GaInMgS4 [Imma]
functional: r²SCAN
formation energy: -1.0 eV per atom

Mn3CrSn2P6O24 [P1]
functional: r2SCAN+U
formation energy: -2.3 eV per atom

GaCa2NaF8 [Cmmm]
functional: r²SCAN
formation energy: -3.6 eV per atom

MgIr3P2 [C2/m]
functional: r²SCAN
formation energy: -0.6 eV per atom

Pu2TlCsCl8 [P2/m]
functional: r2SCAN+rVV10
formation energy: -2.2 eV per atom

PdRh4Hf5 [P4/mmm]
functional: r²SCAN
formation energy: -0.8 eV per atom

NdTlP4O12 [P21/c]
functional: r²SCAN
formation energy: -2.5 eV per atom

Mn2Ra3S6 [I4/mmm]
functional: r2SCAN+rVV10
formation energy: -1.7 eV per atom